Calculated properties

r²SCAN+rVV10 gives initially bare MgO(100), after adsorbing 0.7 HBr per nm² (1.41 nm² cell) a mean net atomic charge (Bader) of added Br with 1 Mg neighbours of -0.81 e and a r(Br-Mg), average bond length for added Br atoms bonded to 1 Mg of 2.678 angstrom.
r²SCAN+rVV10 gives a vdW heterojunction of 1L HfSe2 on 1L ZrSe2 with antiparallel AbC-AcB stacking order (stacking written from the bottom layer up, anion sites capitalized, lattice mismatch fully accommodated by strain) (remark: not checked against measurements) a VB edge position at Γ relative to E_vac on the upper side of -5.855 eV, a share of the VBM partial charge density in layer 1 from the bottom of 88 %, a share of the VBM partial charge density in layer 2 from the bottom of 12 %, a conduction band minimum at M relative to the top vacuum level of -5.100 eV, a contribution of layer 1 from the bottom to the conduction band minimum of 100 % and a contribution of layer 2 from the bottom to the conduction band minimum of 0.00 %.
CCSD(T)//ωB97X-D3(BJ) predicts that gaseous AlH2Br (name: bromodihydridoaluminium) (remark: not checked against measurements) has a vertical electron affinity of 0.16 eV, an AEA of 0.72 eV and a vertical electron detachment energy of the anion of 1.60 eV.
PBEsol on r²SCAN geometries gives interstitial Mo (Mo_i) diffusion in titanium boride TiB2 (P6/mmm) (remark: not checked against measurements; may not be converged with the cell's size) a solution energy at the highest saddle point, relative to bulk Mo of 13.60 eV.
optB88-vdW//rev-vdW-DF2 gives NHNH(ads) → 2 NH(ads) on Ru(0001) (remark: not checked against measurements) a ΔEr (each adsorbed species calculated separately) of -2.27 eV.
PBEsol gives wurtzite GaN with Sc on 8.33% of the cation sites ((0001) film at -2% biaxial strain, one quasi-random Ga44Sc4N48 cell) (remark: not checked against measurements) a unit-cell dimension a of 3.146 angstrom and a lattice parameter c of 5.261 angstrom.
r²SCAN+rVV10 gives AlMe2Cl adsorbed on hydroxylated wurtzite ZnO(10-10), with 3.0 terminal OH, 3.0 bridging OH and 3.0 H2O per nm² (coverage 0.75 per nm², intact) (remark: not checked against measurements; a bond of the surface opens) an Ead with ½ E([AlMe2Cl]2) as the gas-phase reference of -1.36 eV.
rev-vdW-DF2 predicts that CH3C(CH2)(CH3)NH2/Ni(111) (remark: this method missed its lab check) has a formation energy relative to CH4(g), NH3(g) and H2(g) of 2.06 eV.